With LDA, we obtain for Zn2AgAu2Ca (P-3m1, #164) (-3% (0001) biaxial strain) an atomic volume of 17.6 Å³/atom.